r2SCAN+rVV10 run on pyrargyrite Ag3S3Sb finished: density = 6.26 g/cm³, energy above competing phases = 121 meV/atom, cohesive energy = 3.17 eV/atom [experimental value: density 5.85 g/cm³ (pyrargyrite, pure mineral)]
HSE06 hybrid DFT run on AlBa12Ho7O24 (R-3) finished: volume = 17.2 Å³ per atom
r2SCAN meta-GGA run on SiTiZr (P4/nmm) (remark: the magnetic order is undecided) finished: largest atomic moment = 0.63 μB, magnetisation = 0.16 T, size of the spin polarisation at Fermi level = 6 %, lead of parallel spins over the best other order = -0.6 meV per magnetic atom
r2SCAN meta-GGA run on C3H3N3Cl4 (C2) finished: net moment = 0.00 μB per atom
r2SCAN meta-GGA run on Be2MgSe3 (Cmc21) finished: net moment = 0.00 μB per atom
HSE06 with 15% exact exchange run on BaCaPb (Pnma), share: 15 finished: band gap by HSE06 with 15% exact exchange = 0.45 eV
r2SCAN meta-GGA run on YMnOs (Imma) finished: density = 10.22 g/cm³, cohesive energy = 5.44 eV/atom, states at Fermi level = 0.65 per eV per atom
r2SCAN+rVV10 run on FO4Sb3 (P2/c) finished: bulk modulus = 42 GPa
r2SCAN+rVV10 run on In2S5Zn2 (R3m) finished: energy of formation = -0.78 eV per atom
r2SCAN+U+rVV10 run on F8MnSb (Pbam) finished: energy of formation = -2.52 eV per atom
r2SCAN meta-GGA run on As2Ca2Gd (R-3m) finished: net moment = 0.00 μB per atom
r2SCAN meta-GGA run on NiO4V (C2/c) finished: density = 4.35 g/cm³, cohesive energy = 5.30 eV/atom
r2SCAN meta-GGA run on Ti3Ru3Rh2Ge2 (P4/nmm) finished: net moment = 0.03 μB per atom
HSEsol run on BaLiP2Sc (I-4m2) finished: net moment = 0.00 μB per atom
r2SCAN+U run on OTi (P-62m) finished: largest atomic moment = 0.56 μB, magnetisation = 0.00 T, size of the spin polarisation at Fermi level = 0.0 %, lead of parallel spins over the best other order = -23 meV per magnetic atom
r2SCAN meta-GGA run on Ba3Ga3SiZn2 (P-6m2) finished: volume = 28.0 Å³ per atom